Computed values

At the HSE06 on r2SCAN geometries level, a Ga atom (bonded to 4 O at 1.82 to 1.89 Å) (the 2nd highest in coupling of 3 such) in amorphous In-Ga-Zn oxide (In:Ga:Zn = 1:2:1) (defect-free, quenched sample 6) (remark: such values missed their lab check; a learned potential made the glass) shows a C_Q(⁷¹Ga) of 14.5 MHz. At the LAK on r2SCAN geometries level, a Ga atom (bonded to 4 O; 3.63 Å from the defect) at interstitial H (charge -1; as a hydroxyl; nearest metals Ga at 2.4 Å, Ga at 2.5 Å, Ga at 2.7 Å, Ga at 2.9 Å and Ga at 3.2 Å) in amorphous Ga2O3 (remark: such values missed their lab check; a learned potential made the glass; metals trap two of the electrons; includes a lasting rearrangement of the glass) shows a C_Q(⁷¹Ga) of 7.7 MHz. According to LAK on r2SCAN geometries, a Ga atom (bonded to 4 O; 3.61 Å from the defect) at an O vacancy holding two H (charge 0; as two H on metals; the missing O was bonded to 1 In and 2 Ga; nearest metals In at 1.9 Å, Ga at 2.0 Å, Ga at 2.5 Å, Ga at 3.2 Å and Ga at 3.6 Å) in amorphous In-Ga-Zn-O (In:Ga:Zn = 2:3:1) (remark: such values missed their lab check; a learned potential made the glass; includes a lasting rearrangement of the glass) has a C_Q(⁷¹Ga) of -15.1 MHz. At the DFT-r2SCAN level, a Ga atom (bonded to 4 O; 3.22 Å from the defect) at interstitial H (charge +1; as a hydroxyl; nearest metals Ga at 2.3 Å, Ga at 2.5 Å, Ga at 2.6 Å, Ga at 3.0 Å and Ga at 3.2 Å) in amorphous InGaO_x (In/Ga = 1/5) (remark: such values missed their lab check; a learned potential made the glass) shows a C_Q(⁷¹Ga) of -19.7 MHz and a η_Q of 0.42. According to DFT-r2SCAN, a Ga atom (bonded to 4 O at 1.80 to 1.91 Å) in amorphous In-Ga-Zn oxide (In:Ga:Zn = 3:2:1) (defect-free, quenched sample 8) (remark: such values missed their lab check; a learned potential made the glass) has a C_Q(⁷¹Ga) of 20.7 MHz and a η_Q of 0.47. At the DFT-r2SCAN level, a Ga atom (neighbours O at 1.83, 1.90, 1.94, 1.99 and 2.05 Å; nearest metal Ga at 2.89 Å; 2.41 Å from the defect) at interstitial H (charge +1; as a hydroxyl; nearest metals Ga at 2.4 Å, Ga at 2.4 Å, Ga at 2.8 Å, Zn at 3.0 Å and Ga at 3.1 Å) in amorphous In-Ga-Zn-O (In:Ga:Zn = 1:4:1) (remark: such values missed their lab check; a learned potential made the glass) shows a C_Q(⁷¹Ga) of 21.7 MHz and a η_Q of 0.59. According to LAK on r2SCAN geometries, a Ga atom (bonded to 4 O; 3.83 Å from the defect) at an O vacancy holding one H (charge +1; as H on metal; the missing O was bonded to 1 In and 2 Ga; nearest metals Ga at 1.9 Å, In at 2.3 Å, Ga at 2.5 Å, Ga at 2.8 Å and Ga at 3.5 Å) in amorphous InGaO_x (In/Ga = 1/2) (remark: such values missed their lab check; a learned potential made the glass) has a C_Q(⁷¹Ga) of 20.3 MHz. According to LAK on r2SCAN geometries, a Ga atom (bonded to 4 O; 3.93 Å from the defect) at an O vacancy holding two H (charge +2; as one H on metal and a hydroxyl; the missing O was bonded to 2 Ga and 2 Zn; nearest metals Ga at 1.9 Å, Zn at 1.9 Å, Ga at 2.4 Å, Zn at 2.5 Å and Zn at 3.3 Å) in amorphous GaZnO_x (Ga/Zn = 2/1) (remark: such values missed their lab check; a learned potential made the glass; the sign means little, as η is near 1) has a C_Q(⁷¹Ga) of -13.9 MHz.